First-principles data

| Formula | Space group | System | Method | Remark | Result |
|---|---|---|---|---|---|
| NaP (001) | P2₁2₁2₁ | 5.0 Å film | r2SCAN | - | electron affinity (EA) 1.19 eV |
| Au₄Zn₃In | P4/mmm | neutral gold monovacancy, 32-atom cell | HSE06 | - | electronic DOS in a window of about ±0.4 eV centered on the Fermi energy 0.236 states/eV per atom |
| GaAl₃As₄ | P3m1 | neutral gallium on the arsenic site (site 7 of 8), 64-atom cell | WC | - | total spin moment m_s of the cell 0.081 μ_B; highest spin moment of any atom 0.010 μ_B |
| Ir₂Cu₃ (101̄1) | R3̄m | 9.2 Å film | LDA | doubtful: it includes the strain energy of another functional's geometry | γ_surf 2.96 J/m2 |
| Cd₄Hg₃Se₃Te₄ | Cm | - | HSE06 | - | computed widest DOS gap near the Fermi level E_F 0.346 eV; computed occupied-unoccupied gap 0.346 eV |
| Sc₂GeTe | R3̄m | arsenic substitutional on tellurium, 1 in 7 | PBEsol | - | electronic DOS in a window of about ±0.4 eV centered on the Fermi energy 0.316 states/eV per atom |
| Mg4MnSTe4 | I-4 | (100) surface, 9.8 Å film | r2SCAN | doubtful: it includes the strain energy of another functional's geometry | γ_surf 0.68 J/m2 |
| NiZnAs (001) | P4/nmm | 16.6 Å film | r2SCAN | - | nearest-neighbor distance averaged over all atoms 2.465 Å; distance between the top and bottom atomic planes of the slab 14.25 Å; shortest interatomic distance 2.440 Å |
| Ni₅Al₃ | Cmmm | iron substitutional on aluminum (next to 4 Al and 8 Ni), 1 in 12 | HSE06 | - | electronic DOS in a window of about ±0.4 eV centered on the Fermi energy 0.284 states/eV per atom; spin polarization around the Fermi energy 5.17 %; total spin moment m_s of the cell 4.171 μ_B; highest spin moment of any atom 3.356 μ_B |
| CsAu2P | Cmcm | (010) surface, 14.4 Å film | HSE12 | - | computed lowest direct band-gap energy E_dir 1.871 eV |
| MnZn₂N₃ | Cmc2₁ | - | WC | not the ground state | computed energy band gap 0.00 eV |
| Cr₂Hf₂C₃ | R3m | scandium substitutional on hafnium (3-fold site), 25% Sc | PBEsol | doubtful: the result may have an error that comes from the set-up or the analysis | spin polarization around the Fermi energy -22.81 %; total spin moment m_s of the cell 0.691 μ_B |